Simulation summary

| compound | system | functional | remark | result |
|---|---|---|---|---|
| the reaction CH3C(O)NC* + O* → CH2C(O)NC* + OH* on Ru(10-15) | - | harmonic transition-state theory on r2SCAN+rVV10//rev-vdW-DF2 | the same calculation in rev-vdW-DF2 missed its lab check on barriers; the barrier may be too low, as DFT didn't follow the whole path | base-10 logarithm of the per-site forward rate constant in s⁻¹ at 200 °C and unit coverages -2.1; base-10 logarithm of the per-site forward rate constant in s⁻¹ at 300 °C and unit coverages 0.4; base-10 logarithm of the per-site forward rate constant in s⁻¹ at 400 °C and unit coverages 2.1; log10 k$_b$ (s⁻¹ per site, unit coverages) at 300 °C 1.0 |
| acac* + N$_2$H$_4$* → Hacac* + NH$_2$NH* on Mo(110) | Hacac: acetylacetone (enol), acac: acetylacetonate | harmonic transition-state theory on optB88-vdW//rev-vdW-DF2 | the same calculation in rev-vdW-DF2 missed its lab check on barriers; a lower minimum lies just before the saddle | base-10 logarithm of the per-site forward rate constant in s⁻¹ at 200 °C and unit coverages 4.4; base-10 logarithm of the per-site forward rate constant in s⁻¹ at 300 °C and unit coverages 5.8; base-10 logarithm of the per-site forward rate constant in s⁻¹ at 400 °C and unit coverages 6.8 |
| reaction Ni(dmap)* → Ni* + dmap* on Si-terminated NiSi2(111) | dmap: 1-dimethylamino-2-propoxide | harmonic transition-state theory on RPBE//rev-vdW-DF2 | no saddle was found on the path | base-10 logarithm of the forward reaction rate constant in s⁻¹ at 200 °C 10.8; base-10 logarithm of the forward reaction rate constant in s⁻¹ at 300 °C 11.3; base-10 logarithm of the forward reaction rate constant in s⁻¹ at 400 °C 11.6; log10 k$_b$ (s⁻¹ per site, unit coverages) at 300 °C 13.1 |
| the reaction SiH* → H* + Si* on Si-terminated TaSi2(10-12) | - | harmonic transition-state theory on r2SCAN+rVV10//rev-vdW-DF2 | the same calculation in rev-vdW-DF2 missed its lab check on barriers | base-10 logarithm of the forward reaction rate constant in s⁻¹ at 200 °C 7.1; base-10 logarithm of the forward reaction rate constant in s⁻¹ at 300 °C 8.1; base-10 logarithm of the forward reaction rate constant in s⁻¹ at 400 °C 8.9; log10 k$_b$ (s⁻¹ per site, unit coverages) at 300 °C 8.3 |
| the reaction CHCHC* → CHC* + CH* on Si/Ti-terminated C54-TiSi2(131) (axes a < b < c) | - | harmonic transition-state theory on optB88-vdW//rev-vdW-DF2 | the same calculation in rev-vdW-DF2 missed its lab check on barriers | base-10 logarithm of the forward reaction rate constant in s⁻¹ at 200 °C 1.1; base-10 logarithm of the forward reaction rate constant in s⁻¹ at 300 °C 3.2; base-10 logarithm of the forward reaction rate constant in s⁻¹ at 400 °C 4.7; log10 k$_b$ (s⁻¹ per site, unit coverages) at 300 °C 3.5 |
| reaction Ir(MeCp)(cod)* → Ir(cyclo[C(CH2)CHCHCHCH])(cod)* + H* on Ir(111) | cod: 1,5-cyclooctadiene | harmonic transition-state theory on optB88-vdW//rev-vdW-DF2 | the same calculation in rev-vdW-DF2 missed its lab check on barriers | base-10 logarithm of the forward reaction rate constant in s⁻¹ at 200 °C 5.8; base-10 logarithm of the forward reaction rate constant in s⁻¹ at 300 °C 7.1; base-10 logarithm of the forward reaction rate constant in s⁻¹ at 400 °C 8.0; log10 k$_b$ (s⁻¹ per site, unit coverages) at 300 °C -15.1; log10 of the reaction probability per gas-surface collision at 300 °C 0.0 |
| the reaction Pt(CH2CHCH)* → Pt* + CH2CHCH* on Si-terminated PtSi(011) (axes b < a < c) | - | harmonic transition-state theory on rev-vdW-DF2 | this method missed its lab check on barriers | base-10 logarithm of the forward reaction rate constant in s⁻¹ at 200 °C 10.7; base-10 logarithm of the forward reaction rate constant in s⁻¹ at 300 °C 11.1; base-10 logarithm of the forward reaction rate constant in s⁻¹ at 400 °C 11.4; log10 k$_b$ (s⁻¹ per site, unit coverages) at 300 °C 11.3 |
| the reaction SiHF* → SiF* + H* on Mo/Si-terminated tetragonal MoSi2(110) | - | harmonic transition-state theory on rev-vdW-DF2 | this method missed its lab check on barriers | base-10 logarithm of the forward reaction rate constant in s⁻¹ at 200 °C 6.6; base-10 logarithm of the forward reaction rate constant in s⁻¹ at 300 °C 7.8; base-10 logarithm of the forward reaction rate constant in s⁻¹ at 400 °C 8.6; log10 k$_b$ (s⁻¹ per site, unit coverages) at 300 °C 7.8 |
| elementary step SiHN(C(CH$_3$)(NCH$_3$))(CH$_3$)* → SiN(C(CH$_3$)(NCH$_3$))(CH$_3$)* + H* on the (111) surface of nickel | - | harmonic transition-state theory on rev-vdW-DF2 | this method missed its lab check on barriers | base-10 logarithm of the forward reaction rate constant in s⁻¹ at 200 °C 9.3; base-10 logarithm of the forward reaction rate constant in s⁻¹ at 300 °C 9.9; base-10 logarithm of the forward reaction rate constant in s⁻¹ at 400 °C 10.3; log10 k$_b$ (s⁻¹ per site, unit coverages) at 300 °C 6.4 |
| the reaction Ti(CH3CH(CH3)O)2* + H* → Ti(CH3CH(CH3)O)* + CH3CH(CH3)OH* on Al-terminated Al3Ti(110) | - | harmonic transition-state theory on optB88-vdW//rev-vdW-DF2 | the same calculation in rev-vdW-DF2 missed its lab check on barriers; the saddle is only one stage's, and another may be higher; DFT didn't follow the whole path | base-10 logarithm of the per-site forward rate constant in s⁻¹ at 200 °C and unit coverages -11.2; base-10 logarithm of the per-site forward rate constant in s⁻¹ at 300 °C and unit coverages -6.9; base-10 logarithm of the per-site forward rate constant in s⁻¹ at 400 °C and unit coverages -3.9; log10 k$_b$ (s⁻¹ per site, unit coverages) at 300 °C 8.4 |
| formation of NH$_2$* and adsorbed atomic carbon from CNH$_2$* on rhodium (111) precovered with C at an areal density of 4.0 at./nm² | 1.01 nm² cell | harmonic transition-state theory on RPBE//rev-vdW-DF2 | the layer rearranges into a higher form than its reference, and a lower one may exist | base-10 logarithm of the forward reaction rate constant in s⁻¹ at 200 °C -9.4; base-10 logarithm of the forward reaction rate constant in s⁻¹ at 300 °C -5.6; base-10 logarithm of the forward reaction rate constant in s⁻¹ at 400 °C -2.9; log10 k$_b$ (s⁻¹ per site, unit coverages) at 300 °C 4.9 |
| the reaction Mo(NH2)(OH)* → Mo(NH)(OH)* + H* on Mo/N-terminated β-Mo2N(001) | - | harmonic transition-state theory on RPBE//rev-vdW-DF2 | the program warned about an electronic state | base-10 logarithm of the forward reaction rate constant in s⁻¹ at 200 °C 2.2; base-10 logarithm of the forward reaction rate constant in s⁻¹ at 300 °C 4.2; base-10 logarithm of the forward reaction rate constant in s⁻¹ at 400 °C 5.6; log10 k$_b$ (s⁻¹ per site, unit coverages) at 300 °C 1.4 |
| reaction of adsorbed H$_2$O with adsorbed Cl to form adsorbed HCl and adsorbed OH on the Si-terminated (110) facet of Mo$_5$Si$_3$ | - | harmonic transition-state theory on optB88-vdW//rev-vdW-DF2 | the same calculation in rev-vdW-DF2 missed its lab check on barriers | base-10 logarithm of the per-site forward rate constant in s⁻¹ at 200 °C and unit coverages 5.1; base-10 logarithm of the per-site forward rate constant in s⁻¹ at 300 °C and unit coverages 6.3; base-10 logarithm of the per-site forward rate constant in s⁻¹ at 400 °C and unit coverages 7.1; log10 k$_b$ (s⁻¹ per site, unit coverages) at 300 °C 11.7 |
| CH$_3$C(ads) → CH$_2$C(ads) + H(ads) on Si-terminated CoSi$_2$(111) | - | harmonic transition-state theory on r2SCAN+rVV10//rev-vdW-DF2 | the same calculation in rev-vdW-DF2 missed its lab check on barriers | base-10 logarithm of the forward reaction rate constant in s⁻¹ at 200 °C 3.7; base-10 logarithm of the forward reaction rate constant in s⁻¹ at 300 °C 5.2; base-10 logarithm of the forward reaction rate constant in s⁻¹ at 400 °C 6.3; log10 k$_b$ (s⁻¹ per site, unit coverages) at 300 °C 4.4 |
| the reaction Pt(MeCp)* → Pt* + (MeCp)* on Pt(111) | - | harmonic transition-state theory on rev-vdW-DF2 | this method missed its lab check on barriers | base-10 logarithm of the forward reaction rate constant in s⁻¹ at 200 °C 5.4; base-10 logarithm of the forward reaction rate constant in s⁻¹ at 300 °C 6.4; base-10 logarithm of the forward reaction rate constant in s⁻¹ at 400 °C 7.1; log10 k$_b$ (s⁻¹ per site, unit coverages) at 300 °C 9.1 |
| decomposition of chemisorbed or physisorbed AlH$_2$F to surface-bound AlHF and H on Al/Ir-terminated IrAl(110) | - | harmonic transition-state theory on r2SCAN+rVV10//rev-vdW-DF2 | the same calculation in rev-vdW-DF2 missed its lab check on barriers; a bond is so stretched that an adsorbate may be little more than its pieces | base-10 logarithm of the forward reaction rate constant in s⁻¹ at 200 °C 12.6; base-10 logarithm of the forward reaction rate constant in s⁻¹ at 300 °C 12.8; base-10 logarithm of the forward reaction rate constant in s⁻¹ at 400 °C 13.0; log10 k$_b$ (s⁻¹ per site, unit coverages) at 300 °C 10.2 |